crystal; space group; case; functional; remark; result
monoclinic Mg₃GaAlN₄; Cc; Va_{Ga}×, 36-atom cell; DFT-PBEsol; doubtful: the moment doesn't fit the electron count, so bands are partly filled on this k-mesh; "calculated widest gap near the Fermi level 2.076 eV; calculated gap between filled and empty levels 0.000 eV"
Y2Pt4GeSi3; P-4m2; neutral Y-on-Pt antisite (site 1 of 3), 30-atom cell; DFT-PBEsol; -; density of states within about 0.4 eV of the Fermi level 0.394 states/eV per atom
tetragonal Ag₂CuAsS₄; I-4; Au_{Ag} (site 1 of 2), 1 in 8; DFT-r2SCAN; -; substitution energy 0.67 eV
Sr2HfSnO6; I4/m; -; PBE0@PBE; -; calculated smallest direct gap 6.685 eV
Heusler ScPd₂Pb; -; Pb_{Sc}×, 32-atom cell, from the pure elements; PET-MAD-S 1.6 (machine-learned potential); -; formation energy 2.59 eV
tetragonal Hf₄NbN₅(001) surface; I4/m; 9.0 Å film; SevenNet-l3i5 (machine-learned potential); -; surface energy 1.35 J/m²
zinc silicate-II; -; Re_{Si}, 1 in 4; PBEsol+SOC; -; "net spin moment of the cell 1.052 μB; largest spin moment on one atom 0.786 μB; largest orbital moment on one atom, in size 0.029 μB"
orthorhombic HgZnSeTe(010) surface; Pmn2₁; 8.7 Å film; optPBE-vdW; -; electron affinity 4.26 eV
tetragonal TiNbWAl; P4mm; -; r²SCAN+D3(BJ)-ATM; -; formation energy -0.25 eV per atom
orthorhombic Ni₁₀Al₂Se₃S; Amm2; -; SevenNet-l3i5 (machine-learned potential); doubtful: it includes the strain energy of another functional's geometry; energy of mixing from Ni5AlSe2 and Ni5AlS2 in the I4/mmm structure -0.048 meV/atom
orthorhombic AgCuAu₂Sn₂(110) surface; Cmme; 5.3 Å film; DFT-r2SCAN; -; work function 4.47 eV
tetragonal NaLi₂CrO₄; I-42m; -; r²SCAN+rVV10; -; "calculated widest gap near the Fermi level 2.329 eV; calculated gap between filled and empty levels 0.066 eV"
rhombohedral WTi₂Si₂C₅; R3m; -; DFT-PBEsol; -; density of states within about 0.4 eV of the Fermi level 0.277 states/eV per atom
orthorhombic Ag₂TlAsS₄(010) surface; I222; 13.6 Å film; HISS; doubtful: the cells may differ in a second way, such as a distortion that only some of them made, so their differences needn't come from the stated change; calculated smallest direct gap 2.643 eV
zinc-blende indium antimonide; -; Ca_{In}, 1 in 16; DFT-PBEsol; -; "lattice constant a 6.551 Å; mean distance from the doped site to its 4 nearest neighbours 3.001 Å; change in volume per atom 1.217 %"
monoclinic Cd₅ZnO₆(010) surface; C2/m; 9.8 Å film; DFT-r2SCAN; -; surface energy 1.36 J/m²